Task: estimate the transition-state theory on rev-vdW-DF2//r²SCAN+rVV10 result for tricarbonyl(trimethylenemethane)ruthenium adsorbed on a full inhibitor layer of (dimethylamino)dimethyl(octyl)silane (bound by SiMe2(nOct)(NMe2) → SiC12H28N* + ½ H2; 1.3 per nm²) on Cu(111) (clean surface) (10 Pa gas pressure, 1.48 nm² cell) (remark: not checked against measurements; with estimated vibrations).
Answer: log10 θ_eq of the intact molecule at 250 °C, neglecting reactions -9.6

Task: estimate the transition-state theory on r²SCAN+rVV10 result for the reaction Hf(NMe2)4 → C8H23HfN4* + H* (by C-H scission; Hf(NMe2)4 = tetrakis(dimethylamido)hafnium) at a full inhibitor layer of dichlorodimethylsilane (bound by SiMe2Cl2 → SiC2H6* + 2 Cl*; 2.0 per nm²) on W(110) (clean surface) (10 Pa gas pressure, 1.48 nm² cell) (remark: not checked against measurements; the inhibitors move aside, over an unknown barrier; with estimated vibrations).
Answer: Arrhenius activation energy at 250 °C, relative to the adsorbed state 0.33 eV, base-10 logarithm of the Arrhenius A factor for reaction from the adsorbed precursor state in s⁻¹ at 250 °C 8.5, log10[k(250 °C)/s⁻¹] for the adsorbed precursor state reacting 5.3, log10(k_−1/s⁻¹) for the reverse step at 250 °C 6.3 and log10 of the reactive sticking coefficient at 250 °C -6.6

Task: estimate the transition-state theory on r²SCAN+rVV10 result for the reaction MoO2Cl2 → MoO2Cl* + Cl* at a full inhibitor layer of CF3C2H4SH (bound by CF3C2H4SH → C3H4SF3* + ½ H2; 5.9 per nm²) on bare Mo(110) (1.54 nm² cell, gas at 10 Pa) (remark: not checked against measurements; from a constrained structure, not a true saddle; the inhibitors move aside, over an unknown barrier; the rate leaves out the wait in a deeper state, so may be far too fast; the top may be a constrained point on the way into the layer; with estimated vibrations).
Answer: Arrhenius activation energy at 400 °C, relative to the adsorbed state 3.04 eV, base-10 logarithm of the Arrhenius A factor for reaction from the adsorbed precursor state in s⁻¹ at 400 °C 12.2, log10[k(400 °C)/s⁻¹] for the adsorbed precursor state reacting -10.6, log10(k_−1/s⁻¹) for the reverse step at 400 °C -25.0 and log10 of the reactive sticking coefficient at 400 °C -25.7

Q: What does transition-state theory on r²SCAN+rVV10 give for the reaction Hf(NMe2)4 → HfC8H24N4(H)* (in which the surface's O-H bond parts, with what it took from the surface in brackets; Hf(NMe2)4 = tetrakis(dimethylamido)hafnium) at a full inhibitor layer of imidazole (bound by imidazole + OH* → C3H3N2* + H2O; 3.3 per nm²) on amorphous HfO2 with 6.7 OH per nm² (1.19 nm² cell, gas at 10 Pa) (remark: not checked against measurements; from a constrained structure, not a true saddle; one patch of a glass that a learned potential made; the product can fall back, so it assumes a further step that takes 1 s; the true top may be higher; with estimated vibrations)?
A: The log10(r_net / s⁻¹) per site at 150 °C, competing reactions neglected is -0.1, the log10(r_net / s⁻¹) per site at 250 °C, competing reactions neglected is -4.1 and the log10(r_net / s⁻¹) per site at 350 °C, competing reactions neglected is -6.8.

Q: What does transition-state theory on r²SCAN+rVV10 give for the reaction Ta(NtBu)(NMe2)3 → Ta(NtBu)(NMe2)2* + NMe2* (Ta(NtBu)(NMe2)3 = (tert-butylimido)tris(dimethylamido)tantalum) at a full inhibitor layer of butanethiol (bound by BuSH → C4H9S* + ½ H2; 5.7 per nm²), less one molecule per cell, on Ru(0001) (clean surface) (10 Pa gas pressure, 1.57 nm² cell) (remark: not checked against measurements; a structure isn't fully relaxed; from a constrained structure, not a true saddle; the final products' energy is unknown; with estimated vibrations)?
A: The log10(r_net / s⁻¹) per site at 150 °C, competing reactions neglected is -64.1, the log10(r_net / s⁻¹) per site at 250 °C, competing reactions neglected is -53.2 and the log10(r_net / s⁻¹) per site at 350 °C, competing reactions neglected is -45.7.

Q: What does r²SCAN+rVV10 give for the reaction OH* + Si(OH)(OtBu)3 → C12H27O4Si* + H2O (Si(OH)(OtBu)3 = tris(tert-butoxy)(hydroxy)silane) at a full inhibitor layer of (dimethylamino)trimethylsilane (bound by SiMe3(NMe2) + H* → SiC3H9* + C2H7N; 2.8 per nm²), less one molecule per cell, on amorphous SiO2 with 4.1 OH per 100 Å² of surface (1.45 nm² of surface per supercell) (remark: one patch of a glass that a learned potential made; the slab has a lower form)?
A: The transition-state Bader charge of the reacting Si atom is 3.34 e and the transition-state Bader charge of the reacting H atom is 0.64 e.

Q: What does rev-vdW-DF2//r²SCAN+rVV10 give for the reaction RuCpEt(CO)2 → RuC9H10O2* (in which its C bonds to the surface's N; RuCpEt(CO)2 = dicarbonyl(cyclopentadienyl)(ethyl)ruthenium) on clean TiN (100) facet (1.16 nm² of surface per supercell) (remark: r2SCAN+rVV10 missed its lab check on barriers; the saddle may be that of another motion)?
A: The E_TS − E_IS, with the adsorbed state as initial state (IS) is 0.82 eV and the E_TS relative to the separated reactants is -0.46 eV.

Q: What does r²SCAN+rVV10 give for HfCl4 adsorbed on a full inhibitor layer of butanethiol (bound by BuSH + NH2* → C4H9S* + NH3; 3.4 per nm²), less one molecule per cell, on silicon (100)-(2×1) surface in which every dimer carries one NH2 group and one hydrogen atom (NH2 always on the same side of the row) (1.18 nm² of surface per supercell) (remark: not checked against measurements)?
A: The molecular adsorption energy (negative if bound) is -1.47 eV.

Task: estimate the transition-state theory on optB88-vdW//r²SCAN+rVV10 result for aniline adsorbed on pristine cubic TaN(100), distorted (10 Pa gas pressure, 1.54 nm² cell) (remark: not checked against measurements; a structure isn't fully relaxed; its electronic state is in doubt; the ideal slab's distortion is peculiar to this cell).
Answer: log10 θ_eq of the intact molecule at 250 °C, neglecting reactions 0.0

Q: What does rev-vdW-DF2//r²SCAN+rVV10 give for the reaction MoCl5 → MoCl4* + Cl* at a full inhibitor layer of butanethiol (bound by BuSH → C4H9S* + ½ H2; 7.0 per nm²) on Rh(111) (clean surface) (0.99 nm² of surface per supercell) (remark: not checked against measurements; a structure isn't fully relaxed; a surface atom is drawn up, over an unknown barrier; from a constrained structure, not a true saddle; its electronic state is in doubt; r2SCAN+rVV10's magnetism here may be an artefact)?
A: The E_TS relative to the separated reactants is 4.01 eV and the inhibitor-induced shift in transition-state energy (inhibited minus uninhibited surface, each at its best site) is 8.18 eV.

Q: What does rev-vdW-DF2//r²SCAN+rVV10 give for the reaction MoO2Cl2 → MoO2Cl* + Cl* at a full inhibitor layer of bis(dimethylamino)dimethylsilane (bound by SiMe2(NMe2)2 → SiC4H12N* + C2H6N*; 1.3 per nm²), less one molecule per cell, on bare C54-TiSi2(001) (1.57 nm² cell) (remark: not checked against measurements; its electronic state is in doubt; other bonds change too; the slab has a lower form)?
A: The energy of the adsorbed products relative to the separated reactants is -6.04 eV.

Q: What does transition-state theory on HSE06-D3(BJ)//r²SCAN+rVV10 give for the reaction Si-H* + MoCl5 → Si-MoCl4* + HCl on β-Si3N4(0001) with Si-H and NH surface densities of 6.0 and 6.0 nm⁻² (10 Pa gas pressure, 1.50 nm² cell) (remark: r2SCAN+rVV10 missed its lab check on sticking probabilities; an approximate top, which may be no true saddle; includes a rearrangement of the surface; the adsorbed molecule has a nearly broken bond)?
A: The log10(r_net / s⁻¹) per site at 150 °C, competing reactions neglected is -9.3, the log10(r_net / s⁻¹) per site at 250 °C, competing reactions neglected is -5.0, the log10(r_net / s⁻¹) per site at 350 °C, competing reactions neglected is -2.5 and the log10(r_net / s⁻¹) per site at 450 °C, competing reactions neglected is -2.0.

Task: estimate the transition-state theory on optB88-vdW//r²SCAN+rVV10 result for the reaction O-H* + MoO2Cl2 → O-MoO2Cl* + HCl at a full inhibitor layer of acetic acid (bound by AcOH + OH* → C2H3O2* + H2O; 4.1 per nm²), less one molecule per cell, on a-MoO3 with 4.1 OH/nm² (Mo native oxide model) (10 Pa gas pressure, 1.46 nm² cell) (remark: not checked against measurements; a structure isn't fully relaxed; from a constrained structure, not a true saddle; one patch of a glass that a learned potential made; the reference layer relaxed to a lower form; with estimated vibrations).
Answer: log10(r_net / s⁻¹) per site at 250 °C, competing reactions neglected 1.8, log10(r_net / s⁻¹) per site at 400 °C, competing reactions neglected 1.2 and log10(r_net / s⁻¹) per site at 550 °C, competing reactions neglected 0.8

Task: estimate the transition-state theory on optB88-vdW//r²SCAN+rVV10 result for bis(acetylacetonato)dioxomolybdenum adsorbed on a full inhibitor layer of acetic acid (bound by AcOH + OH* → C2H3O2* + H2O; 5.4 per nm²), less one molecule per cell, on amorphous Al2O3 with 7.2 OH per 100 Å² of surface (1.11 nm² of surface per supercell) (remark: not checked against measurements; one patch of a glass that a learned potential made; the reference layer relaxed to a lower form; the slab has a lower form; with estimated vibrations).
Answer: molecular desorption activation energy from the local Arrhenius slope at 250 °C 1.34 eV, log10 of the molecular desorption rate constant in s⁻¹ at 150 °C 2.6, log10 of the molecular desorption rate constant in s⁻¹ at 250 °C 5.7 and log10 of the molecular desorption rate constant in s⁻¹ at 350 °C 7.7

Task: estimate the transition-state theory on rev-vdW-DF2//r²SCAN+rVV10 result for the reaction HfCp(NMe2)3 → Hf(NMe2)3* + C5H5* (HfCp(NMe2)3 = (cyclopentadienyl)tris(dimethylamido)hafnium) on Ir(111) (clean surface) (10 Pa gas pressure, 1.02 nm² cell) (remark: this method missed its lab check on sticking probabilities; crowded by its periodic images; the adsorbed molecule has a nearly broken bond; with estimated vibrations).
Answer: log10[k(250 °C)/s⁻¹] for the adsorbed precursor state reacting -3.1

Task: estimate the transition-state theory on r²SCAN+rVV10 result for the reaction MoOCl3* + H2 → MoHOCl2* + HCl on Cu2O(100) with 5.6 μ-OH per square nanometre (modelling native copper oxide) carrying the O-MoOCl3* from O-H* + MoOCl4 → O-MoOCl3* + HCl (10 Pa gas pressure, 1.43 nm² cell) (remark: not checked against measurements; the precursor's own reaction is doubtful).
Answer: log10 of the first-order rate constant for desorption of the gaseous product in s⁻¹ at 250 °C 12.0 and log10 of the reactive sticking coefficient at 250 °C -12.6

Task: estimate the rev-vdW-DF2//r²SCAN+rVV10 result for the reaction Ge-H* + MoOCl4 → Ge-Cl* + MoHOCl3 on H-capped germanium (100)-(2×1) surface, one H on each atom of the dimers (1.28 nm² of surface per supercell) (remark: r2SCAN+rVV10 missed its lab check on barriers).
Answer: E_TS relative to the separated reactants -0.14 eV